| Crystal | Symmetry | Case | Method | Remark | EA [eV] |
|---|---|---|---|---|---|
| thorium tetrachloride(100) slab | I41/a, #88 | 12.9 Å film | HISS | - | 3.55 |
| LuCoO3 perovskite | Pnma | (100) surface, 5.4 Å film | PBEsol | - | 4.51 |
| MnBiS2Br | C2/m | (100) surface, 6.2 Å film | HSE06 | not the ground state | 3.78 |
| Zn2HfO4(010) slab | Pbam, #55 | 9.6 Å film | TASK | - | 1.49 |